Relaxed structures from a DFT study of these cases:
- an O vacancy with 2 N in place of 2 O beside it near the interface of amorphous Al2O3 on amorphous InGaZnO4
- an O vacancy near the interface of amorphous Al2O3 on amorphous InGaZnO4

They can include metastable forms and reference structures, such as a clean host or a free molecule. Learned potentials proposed many of the starting structures, and made any amorphous part.

A periodic cell (Al52Ga20In20N2O155Zn20, charge +4), relaxed in HSE06:
269
Lattice="11 0 0 0 11 0 0 0 25.6374" pbc="T T T"
O 0.221 9.915 0.23
Ga 8.322 3.679 0.284
O 7.536 9.468 0.304
O 5.526 7.181 0.371
In 2.564 3.954 0.457
Zn 6.853 0.226 0.708
Zn 3.534 0.572 0.655
Ga 5.661 5.34 0.992
O 8.902 5.303 1.01
In 10.892 6.128 1.094
In 3.513 7.505 1.103
O 1.362 7.717 1.129
In 9.384 9.097 1.066
O 5.905 3.299 1.183
O 3.813 5.382 1.318
O 9.117 2.66 1.636
Zn 0.019 2.903 1.628
O 0.408 0.965 1.729
O 3.085 2.235 1.655
O 3.276 9.926 1.698
Zn 1.41 9.686 1.802
O 0.872 4.538 2.186
O 5.787 0.353 2.414
O 9.607 7.524 2.509
O 8.73 10.614 2.482
Ga 5.782 2.185 2.567
O 6.352 5.706 2.785
Zn 8.386 5.815 2.839
Ga 10.293 0.365 3.033
O 4.29 7.771 3.069
Ga 2.854 2.095 3.44
O 0.313 9.76 3.44
Zn 8.838 2.939 3.504
In 4.215 9.965 3.531
O 7.124 2.182 3.849
O 1.049 6.794 3.78
O 4.594 2.782 3.885
Zn 4.97 4.788 3.875
Ga 1.328 4.956 3.944
Ga 10.677 8.006 3.931
In 7.312 10.975 4.127
O 9.286 4.647 4.219
O 1.65 3.099 4.339
Zn 2.874 7.202 4.274
In 5.998 7.425 4.298
O 2.905 0.524 4.421
O 10.087 1.525 4.454
O 5.938 9.48 4.524
O 3.208 5.27 4.558
Zn 1.457 10.174 4.955
O 7.853 7.023 5.053
O 2.928 8.944 5.11
Ga 5.815 2.553 5.439
O 6.169 4.385 5.504
O 8.666 10.135 5.499
Zn 0.137 2.98 5.604
O 10.615 8.236 5.734
O 0.851 4.945 5.905
In 8.271 5.127 5.914
O 6.596 0.997 5.959
O 5.015 6.964 6.153
In 2.798 4.107 6.3
In 9.7 0.613 6.421
Zn 2.886 0.986 6.491
O 4.232 2.478 6.576
Zn 0.288 6.623 6.628
In 8.621 8.329 6.577
O 0.722 10.833 6.627
In 3.845 8.45 6.91
O 9.796 2.647 7.036
O 1.615 2.508 7.079
Zn 5.698 5.489 7.28
O 9.418 6.413 7.319
O 4.115 10.576 7.306
O 1.721 7.798 7.548
In 6.37 10.935 7.679
O 7.471 4.526 7.777
O 7.015 8.929 7.844
Ga 0.761 9.392 7.753
O 3.988 4.588 8.012
O 8.425 0.538 8.146
Ga 4.41 2.693 8.496
In 8.11 2.664 8.513
In 0.35 3.003 8.648
O 10.098 9.214 8.565
O 6.092 1.957 8.664
Zn 8.688 5.572 8.938
O 4.074 8.467 9.042
O 1.904 9.895 9.237
Ga 3.809 10.444 9.166
O 5.796 6.18 9.309
O 3.307 1.363 9.395
O 9.638 3.907 9.547
Zn 2.223 7.822 9.514
In 6.175 8.204 9.591
O 10.828 1.325 9.769
Ga 4.317 5.242 9.764
O 5.601 10.492 9.832
O 1.844 3.896 9.909
In 9.261 0.026 9.977
Ga 9.996 8.086 10.029
O 8.411 7.153 10.09
Zn 1.434 0.432 10.194
O 0.506 7.095 10.267
O 4.525 3.504 10.361
Zn 6.082 1.377 10.601
O 8.04 1.644 10.607
O 3.154 6.337 10.764
Ga 2.923 2.696 10.972
In 1.099 5.404 11.211
O 9.852 9.499 11.276
In 9.475 2.905 11.534
O 5.708 8.318 11.716
O 1.994 1.28 11.78
Zn 7.969 6.437 11.822
Ga 3.998 7.629 11.845
O 8.161 4.47 11.947
O 3.124 9.27 11.926
O 0.311 3.672 12.049
O 4.941 1.131 12.149
Zn 5.034 10.214 12.308
O 9.972 1.197 12.797
O 3.095 3.489 12.857
Ga 0.779 1.128 13.147
O 6.397 6.136 13.116
O 8.351 7.874 13.13
Ga 9.759 9.03 13.079
Al 7.085 4.518 13.308
Al 1.384 3.797 13.448
Ga 2.038 9.166 13.389
Ga 4.57 2.237 13.531
O 1.104 5.519 13.506
O 3.667 6.991 13.492
O 0.451 8.137 13.465
O 5.616 3.696 13.628
Zn 4.339 5.165 13.602
Ga 6.556 7.99 13.704
O 6.081 9.862 13.961
O 1.416 10.719 14.097
O 0.984 2.448 14.412
O 9.619 10.003 14.608
N 8.293 4.193 14.659
Al 0.561 6.752 14.65
In 9.27 1.102 14.922
O 3.038 9.069 14.998
N 9.008 3.331 15.102
O 5.047 1.469 15.2
Al 3.526 7.391 15.282
Al 6.003 10.901 15.43
O 4.056 5.66 15.548
O 5.916 7.486 15.451
O 1.914 6.702 15.738
O 3.058 3.396 15.843
O 10.219 7.131 15.751
Al 2.043 10.332 15.844
Al 10.002 8.953 15.978
O 7.599 0.362 16.073
Al 1.415 2.449 16.205
Al 2.389 5.022 16.274
O 2.329 0.946 16.386
O 0.705 4.213 16.382
Al 4.584 2.759 16.495
Al 5.464 5.993 16.5
O 0.557 9.565 16.498
O 10.642 1.801 16.607
O 8.431 8.445 16.634
O 5.512 9.751 16.702
Al 9.978 3.508 16.804
O 5.736 4.197 16.851
Al 6.707 8.409 16.906
Al 8.934 6.71 17.005
O 8.976 4.962 17.201
O 8.023 2.645 17.406
O 6.96 6.399 17.39
O 4.179 7.436 17.411
Al 7.345 4.196 17.647
O 2.828 9.97 17.62
Al 7.822 0.973 17.774
Al 4.349 9.202 17.927
O 4.361 1.905 17.987
O 2.635 5.165 18.012
O 1.622 2.522 18.147
Al 2.694 1.002 18.238
Al 1.114 9.468 18.23
O 9.336 0.599 18.649
Al 10.899 1.659 18.63
O 10.337 3.391 18.62
Al 2.944 6.778 18.587
O 6.455 0.37 18.689
Al 1.201 4.221 18.699
O 1.556 7.806 18.654
O 6.687 8.466 18.703
O 0.989 0.158 18.834
O 10.409 8.991 18.771
O 0.127 5.647 18.899
O 9.013 6.82 18.912
Al 7.223 6.79 19.187
O 7.534 4.725 19.346
Al 9.486 4.905 19.256
Al 10.876 7.342 19.323
Al 5.157 1.39 19.543
O 4.569 9.347 19.678
Al 9.498 10.181 19.686
O 3.428 0.74 19.931
Al 6.347 9.882 19.904
O 3.601 6.642 20.201
O 6.016 2.782 20.435
O 1.869 4.208 20.427
O 6.07 6.334 20.414
O 0.438 1.851 20.455
O 8.016 9.979 20.502
Al 0.928 0.153 20.748
Al 6.219 4.559 20.802
O 1.92 9.652 20.769
O 5.746 0.346 20.993
O 9.717 4.781 20.994
Al 3.644 10.219 21.005
O 0.078 7.375 21.058
O 10.373 10.412 21.148
Al 2.957 5.372 21.217
Al 4.978 7.501 21.249
Al 1.254 2.936 21.507
O 6.232 8.764 21.557
O 4.417 4.479 21.723
Al 6.675 1.693 21.769
Al 1.613 8.131 21.819
Al 0.059 5.731 21.902
O 3.558 8.471 22.029
O 8.281 2.377 22.243
O 1.839 6.271 22.243
Al 7.642 9.623 22.187
O 7.179 4.83 22.331
O 1.013 0.398 22.546
O 2.643 2.417 22.53
Al 8.869 4.195 22.469
O 0.391 3.948 22.64
O 3.866 10.945 22.749
Al 4.143 3.224 22.916
Al 10.595 10.223 22.914
O 9.078 9.048 23.047
O 7.201 0.166 23.105
O 5.581 2.195 23.135
O 5.077 6.758 23.056
O 9.783 5.907 23.17
Al 2.459 0.81 23.321
O 0.748 8.826 23.297
Al 6.489 5.835 23.623
Al 5.41 0.064 23.66
Al 4.137 8.171 23.664
Al 8.58 1.565 23.82
Al 9.253 7.434 23.803
O 9.989 0.525 24.189
O 9.299 3.525 24.228
O 7.527 7.19 24.174
O 5.406 9.307 24.224
Al 0.066 3.909 24.341
O 4.057 3.448 24.666
O 2.84 8.115 24.804
O 2.122 0.504 24.978
Al 5.724 2.707 25.049
O 6.511 4.657 24.986
Al 1.021 8.403 25.029
Al 6.538 8.304 25.15
O 7.489 2.003 25.192
O 0.987 5.127 25.203
O 5.209 0.864 25.277
O 10.237 7.66 25.262
O 0.607 2.576 25.35
Al 0.414 0.751 25.487

A periodic cell (Al52Ga20In20O158Zn20), relaxed in r2SCAN:
270
Lattice="11 0 0 0 11 0 0 0 25.6374" pbc="T T T"
Ga 8.278 3.758 0.338
O 7.582 9.505 0.252
O 0.277 9.942 0.263
In 2.563 3.966 0.513
Zn 6.903 0.267 0.658
Zn 3.555 0.555 0.688
O 5.714 7.203 0.675
Ga 5.691 5.317 1.105
O 8.97 5.332 1.108
In 3.579 7.53 1.085
O 1.389 7.736 1.137
In 9.416 9.11 1.102
O 5.866 3.24 1.198
In 10.947 6.159 1.178
O 3.835 5.406 1.327
O 3.083 2.221 1.639
O 9.05 2.663 1.637
O 3.367 9.806 1.573
Zn 10.954 2.898 1.662
O 0.404 0.984 1.773
Zn 1.492 9.661 1.845
O 0.917 4.466 2.196
O 5.8 0.302 2.307
Ga 5.837 2.111 2.593
O 9.67 7.532 2.558
O 8.849 10.562 2.582
O 6.4 5.555 2.896
Zn 8.459 5.793 2.974
O 4.335 7.712 3.096
Ga 10.421 0.307 3.166
Ga 2.872 2.021 3.434
In 4.364 9.892 3.445
O 0.455 9.719 3.514
Zn 8.872 2.832 3.557
O 1.107 6.713 3.706
O 7.17 2.045 3.872
O 4.62 2.677 3.902
Zn 5.014 4.684 4.019
Ga 1.355 4.861 3.973
Ga 10.788 7.969 3.976
O 2.966 0.34 4.107
O 9.319 4.533 4.278
Zn 2.919 7.125 4.293
In 6.065 7.329 4.316
In 7.494 10.924 4.271
O 1.674 2.984 4.396
O 6.118 9.393 4.422
O 10.114 1.46 4.556
O 3.219 5.183 4.573
O 7.949 6.896 5.05
Zn 1.688 10.179 5.009
O 3.042 8.832 5.159
Ga 5.705 2.372 5.528
O 6.161 4.184 5.589
Zn 0.089 2.902 5.669
O 8.837 10.12 5.688
O 10.702 8.1 5.774
O 0.819 4.858 5.864
O 6.576 0.86 6.012
In 8.261 4.974 5.992
O 5.081 6.789 6.137
In 2.77 4.002 6.343
O 4.092 2.271 6.579
Zn 0.291 6.479 6.714
In 8.711 8.23 6.653
O 0.947 10.716 6.724
In 9.861 0.499 6.831
In 3.927 8.261 6.974
Zn 2.71 0.864 7.131
O 9.685 2.614 7.082
O 1.475 2.538 7.23
Zn 5.621 5.344 7.396
O 9.427 6.248 7.389
O 4.177 10.343 7.404
O 1.8 7.574 7.573
O 7.417 4.439 7.849
O 6.981 8.765 7.791
Ga 0.841 9.175 7.783
In 6.371 10.8 7.761
O 3.93 4.472 8.036
O 8.386 0.391 8.386
O 10.114 8.938 8.406
Ga 4.34 2.664 8.522
O 6.011 1.859 8.636
In 8.038 2.56 8.558
In 0.245 3.034 8.837
Zn 8.593 5.491 9.037
O 3.269 1.124 9.139
O 4.15 8.245 9.124
O 10.891 0.989 9.209
O 5.825 6.061 9.295
O 1.906 9.664 9.311
Ga 3.839 10.151 9.299
Zn 2.204 7.554 9.567
In 6.275 8.092 9.638
O 9.486 3.819 9.685
O 5.648 10.344 9.932
Zn 1.528 0.436 9.99
Ga 9.897 7.961 9.977
O 0.361 6.91 10.245
O 8.257 7.075 10.161
O 1.664 3.768 10.251
Ga 4.561 5.22 10.293
In 9.351 0.208 10.371
O 4.483 3.355 10.351
Zn 5.995 1.364 10.565
O 7.904 1.724 10.64
O 3.009 6.274 10.822
O 9.68 9.342 11.22
Ga 2.934 2.788 11.26
In 1.008 5.363 11.483
O 2.047 1.231 11.616
In 9.033 2.993 11.834
O 3.417 9.308 11.753
Zn 7.422 6.374 11.914
O 5.23 5.838 12.002
Ga 4.148 7.449 11.962
O 5.921 8.303 11.976
O 5.078 1.111 12.188
Zn 5.16 10.213 12.232
O 10.127 1.003 12.279
O 10.713 3.983 12.358
O 7.881 4.645 12.399
Ga 0.835 1.196 12.97
O 3.43 3.308 12.954
Ga 9.806 8.876 13.008
O 8.311 7.721 13.218
O 0.59 8.241 13.223
Ga 2.326 9.192 13.267
Zn 4.363 4.943 13.51
O 3.227 7.406 13.534
Ga 4.908 2.251 13.574
O 1.123 5.497 13.631
O 8.168 2.382 13.774
Ga 6.699 8.388 13.823
O 1.441 10.735 13.908
O 6.265 10.152 13.999
O 5.833 3.726 14.095
Al 0.049 4.136 14.122
Al 7.609 4.082 14.063
O 0.729 2.475 14.262
Al 0.841 6.987 14.473
O 9.526 9.946 14.487
In 9.26 1.03 14.813
O 9.418 4.423 14.921
O 7.275 5.585 15.06
O 3.118 9.309 15.071
O 5.064 1.441 15.301
O 4.079 5.729 15.344
O 10.288 7.183 15.303
O 5.696 7.644 15.263
Al 3.64 7.58 15.353
Al 6.082 10.988 15.548
Al 8.82 6.228 15.721
Al 1.9 10.437 15.666
O 3.004 3.418 15.821
O 1.968 6.865 15.784
Al 9.855 8.859 15.887
Al 1.312 2.554 16.034
O 0.657 4.309 16.014
Al 5.74 5.774 15.954
Al 2.41 5.094 16.067
O 7.712 0.391 16.165
O 8.265 8.097 16.243
O 2.103 1.023 16.294
O 10.414 1.991 16.394
Al 4.534 2.797 16.433
O 0.413 9.627 16.365
Al 9.719 3.667 16.7
O 5.553 9.784 16.752
O 5.648 4.147 16.857
Al 6.618 8.255 16.916
O 8.006 2.896 17.207
O 8.867 5.245 17.244
O 3.917 7.715 17.283
O 6.518 6.442 17.474
Al 7.84 1.219 17.737
Al 7.215 4.423 17.653
O 2.693 10.192 17.657
O 2.473 5.252 17.845
Al 4.192 9.365 17.804
O 4.221 1.944 17.928
O 1.463 2.628 18.045
Al 2.557 1.083 18.135
Al 0.922 9.603 18.097
Al 2.7 6.922 18.327
O 10.261 3.564 18.501
O 6.446 0.608 18.641
O 1.342 7.982 18.587
O 9.283 0.866 18.714
Al 10.843 1.854 18.693
Al 1.123 4.356 18.662
O 6.827 8.604 18.688
O 10.178 9.137 18.653
O 0.837 0.254 18.821
O 0.078 5.791 18.91
Al 7.191 6.871 19.169
Al 9.41 5.103 19.255
Al 10.661 7.484 19.329
O 7.454 4.765 19.373
O 8.914 6.879 19.437
Al 5.065 1.562 19.475
O 4.547 9.385 19.599
Al 9.445 10.373 19.672
Al 6.369 10.036 19.779
O 3.268 0.922 19.896
O 3.441 6.777 19.937
O 1.864 4.28 20.352
O 5.939 6.448 20.365
O 0.424 1.965 20.462
O 5.947 2.844 20.46
O 7.96 10.293 20.535
Al 0.97 0.241 20.724
Al 4.823 7.811 20.733
Al 6.141 4.673 20.795
O 5.517 0.397 20.872
O 2.045 9.783 20.852
Al 3.736 10.507 20.943
O 9.773 4.724 20.972
O 0.097 7.505 21.048
Al 2.941 5.517 21.061
O 10.419 10.449 21.1
O 6.189 8.832 21.434
Al 1.295 3.036 21.496
O 4.366 4.622 21.643
Al 6.571 1.697 21.819
Al 0.053 5.809 21.848
Al 1.652 8.207 21.792
O 3.611 8.281 22.012
Al 7.574 9.661 22.137
O 1.829 6.314 22.176
O 8.244 2.372 22.256
O 7.174 4.893 22.315
Al 8.85 4.223 22.407
O 1 0.517 22.538
O 2.695 2.494 22.509
O 0.452 4.014 22.667
O 3.849 10.955 22.764
Al 4.137 3.421 22.93
Al 10.597 10.288 22.881
O 6.955 0.137 23.008
O 9.043 9.113 22.991
O 5.603 2.45 23.134
O 9.779 5.969 23.119
Al 2.466 0.893 23.322
O 0.757 8.905 23.292
O 5.016 6.462 23.626
Al 4.14 7.933 23.643
Al 6.572 5.788 23.732
Al 5.328 10.848 23.744
Al 9.27 7.501 23.776
Al 8.695 1.753 23.876
O 9.991 0.561 24.197
O 9.301 3.564 24.213
O 7.574 7.194 24.209
O 5.362 9.146 24.263
Al 0.085 3.961 24.354
O 4.051 3.512 24.701
O 2.821 8.073 24.77
O 2.14 0.569 24.982
Al 5.705 2.68 25.029
Al 1.037 8.426 25.026
O 6.684 4.627 25.112
O 5.179 0.844 25.217
O 7.492 1.973 25.184
O 0.989 5.172 25.235
O 10.256 7.7 25.247
Al 6.561 8.249 25.225
O 0.56 2.6 25.371
Al 0.437 0.769 25.531
